Calculated properties

compound, symmetry, system, method, remark, result
AlN, -, "technetium at the aluminum position (Tc_Al), charge 0, atom: Al with 4 N at 1.89 to 1.95 Å, 4.6 Å from the defect", HSE06 ΔSCF on r2SCAN geometries, "such values missed their lab check, which had only other elements", Al 2p binding energy shift with respect to the pristine bulk 0.30 eV
amorphous Al₂O₃/amorphous SiO₂ heterostructure, -, Al atom (bonded to 4 O at 1.71 to 1.82 Å; 2.8 Å from the defect's centre; 3.0 Å into the amorphous Al2O3 from the interface) at an O vacancy with added H (charge +1; 0.3 Å into the amorphous Al2O3 from the interface) in a stack, r2SCAN ΔSCF on HSE06 geometries, atoms' shifts narrowly missed their lab check; one small model of the interface; includes a wider rearrangement of the stack; the frozen core made Al's shifts 12% off in test molecules, defect-induced shift in the Al 2p binding energy of the same atom 1.32 eV
rhombohedral perovskite LaAlO₃, -, "hydrogen–vacancy complex (Hᵢ–V_La), charge -2, atom: Al with 6 O at 1.87 to 1.94 Å, 3.2 Å from the defect", r2SCAN ΔSCF, "such values missed their lab check, which had only other elements", Al 2p binding energy shift with respect to the pristine bulk -0.23 eV; initial-state contribution to the Al 2p core-level shift relative to the perfect crystal -0.24 eV; screening contribution to the Al 2p binding-energy shift with respect to the pristine crystal 0.01 eV
Al₀.₂₅Ga₀.₇₅N(0001)–Al₂O₃ interface structure, -, Al atom (bonded to 2 O at 1.78 to 1.87 Å and 2 N at 1.79 to 1.85 Å; 1.7 Å from the defect's centre; 0.7 Å into the amorphous Al2O3 from the interface at the N face (000-1) of Al0.25Ga0.75N) at an O vacancy (charge 0; 1.1 Å into the amorphous Al2O3 from the interface at the N face (000-1) of Al0.25Ga0.75N) in a stack, r2SCAN ΔSCF on HSE06 geometries, atoms' shifts narrowly missed their lab check; one small model of the interface; the glass has partly ordered; atoms move off their sites; the frozen core made Al's shifts 12% off in test molecules; includes this model's interface dipole, Al 2p CLS vs. the mean BE in the defect-free Al₀.₂₅Ga₀.₇₅N interior 0.13 eV
m-ZrO₂, -, "nitrogen–aluminum complex (N_O–Al_Zr), charge +2, on the O site with 3 Zr at 2.05 to 2.16 Å, atom: Al with 4 O at 1.82 to 1.91 Å and 1 N at 1.90 Å, part of the defect", HSE06 ΔSCF on r2SCAN geometries, "such values missed their lab check, which had only other elements", Al 2p core-level shift with respect to Al_Zr in the -1 charge state 0.00 eV
Al₂O₃/Si(001), -, Al atom (bonded to 4 O at 1.73 to 1.78 Å; 6.9 Å into the amorphous Al2O3 from the interface) in a stack, r2SCAN ΔSCF on HSE06 geometries, atoms' shifts narrowly missed their lab check; one small model of the interface; the frozen core made Al's shifts 12% off in test molecules, aluminum 2p binding energy minus its average over the interior of the amorphous Al₂O₃ layer -0.40 eV
GaN, -, "oxygen–aluminum complex (O_N–Al_Ga), charge +1, atom: Al with 3 N at 1.87 to 1.88 Å and 1 O at 1.90 Å, part of the defect", r2SCAN ΔSCF, "such values missed their lab check, which had only other elements", "Al 2p core-level shift with respect to Al_Ga in the 0 charge state 0.92 eV; initial-state term of ΔE_B(Al 2p) (reference: Al on the Ga site, defect charge 0) 0.85 eV; final-state component of the Al 2p CLS (vs. Al_Ga with q = 0) 0.07 eV"
Al₂O₃ film on the Ga-terminated GaAs(001) substrate, -, Al atom (bonded to 5 O at 1.81 to 1.93 Å; 3.4 Å into the amorphous Al2O3 from the interface) in a stack, PBEsol ΔSCF on HSE06 geometries, atoms' shifts narrowly missed their lab check; one small model of the interface; the frozen core made Al's shifts 12% off in test molecules, "aluminum 2p binding energy minus its average over the interior of the amorphous Al₂O₃ layer 0.01 eV; Al 2p XPS shift (initial-state part, referenced to the average peak position inside the amorphous Al₂O₃ film) 0.12 eV; final-state term of ΔE_B(Al 2p) relative to the mean line inside the a-Al₂O₃ -0.11 eV"
monoclinic HfO₂, P2₁/c, "tin–aluminum complex (Sn_Hf–Al_Hf), charge -3, atom: Al with 6 O at 1.84 to 2.17 Å, part of the defect", HSE06 ΔSCF on r2SCAN geometries, "such values missed their lab check, which had only other elements", Al 2p core-level shift with respect to Al_Hf in the -1 charge state -0.66 eV
alpha-Al₂O₃, -, "vacancy–silicon complex (V_O–Si_Al), charge +1, atom: Al with 5 O at 1.85 to 1.96 Å, 1.9 Å from the defect", PBEsol ΔSCF on r2SCAN geometries, "such values missed their lab check, which had only other elements", Al 2p binding energy shift with respect to the pristine bulk 0.22 eV
Al2O3 on 4H-SiC(0001), -, Al atom (bonded to 4 O at 1.78 to 1.86 Å; 5.3 Å into the amorphous Al2O3 from the interface at the C face (000-1) of 4H-SiC) in a stack, HSE06 ΔSCF, atoms' shifts narrowly missed their lab check; one small model of the interface; the frozen core made Al's shifts 12% off in test molecules, aluminum 2p binding energy minus its average over the interior of the amorphous Al₂O₃ layer 0.54 eV
Ti₃AlC(001)/amorphous HfO₂/Ti₃AlC(001), -, Al atom (bonded to 1 O at 1.83 Å and 6 Ti at 2.71 to 3.16 Å; in the electrode's outer plane) in a stack, PBEsol ΔSCF on r2SCAN geometries, atoms' shifts narrowly missed their lab check; one small model of the interface; the stack's own moments are left out; the frozen core made Al's shifts 12% off in test molecules, "Al 2p BE shift vs. the electrode-interior average 0.47 eV; initial-state component of the aluminum 2p chemical shift from the mean peak position inside the electrode 0.37 eV; final-state (screening) contribution to the Al 2p binding-energy shift, referenced to the electrode-interior average 0.10 eV"
Al2O3 on GaN(0001), -, Al atom (bonded to 4 O at 1.81 to 1.95 Å and 1 N at 1.94 Å; 1.0 Å into the amorphous Al2O3 from the interface at the N face (000-1) of GaN) in a stack, r2SCAN ΔSCF on HSE06 geometries, atoms' shifts narrowly missed their lab check; one small model of the interface; the glass has partly ordered; the frozen core made Al's shifts 12% off in test molecules, aluminum 2p binding energy minus its average over the interior of the amorphous Al₂O₃ layer 0.01 eV
InGaZnO4, P2/m, "Al on Zn's site next to a vacancy of In, Ga and Zn ordered in rows, charge -2, on the In site with 6 O at 2.15 to 2.21 Å, atom: Al with 4 O at 1.75 to 1.83 Å, part of the defect", HSE06 ΔSCF on r2SCAN geometries, "such values missed their lab check, which had only other elements", Al 2p core-level shift with respect to Al_Ga in the 0 charge state -0.37 eV
ZnO(112̄0) capped with amorphous Al₂O₃, -, Al atom (bonded to 6 O at 1.82 to 2.25 Å; 2.6 Å into the amorphous Al2O3 from the interface) in a stack, PBEsol ΔSCF on HSE06 geometries, atoms' shifts narrowly missed their lab check; one small model of the interface; the frozen core made Al's shifts 12% off in test molecules, "aluminum 2p binding energy minus its average over the interior of the amorphous Al₂O₃ layer -0.23 eV; Al 2p XPS shift (initial-state part, referenced to the average peak position inside the amorphous Al₂O₃ film) -0.08 eV; final-state term of ΔE_B(Al 2p) relative to the mean line inside the a-Al₂O₃ -0.15 eV"
amorphous HfO₂/amorphous Al₂O₃ heterostructure, -, Al atom (bonded to 5 O at 1.81 to 1.92 Å; 0.5 Å into the amorphous Al2O3 from the interface) in a stack, r2SCAN ΔSCF on HSE06 geometries, atoms' shifts narrowly missed their lab check; one small model of the interface; the frozen core made Al's shifts 12% off in test molecules, aluminum 2p binding energy minus its average over the interior of the amorphous Al₂O₃ layer -0.12 eV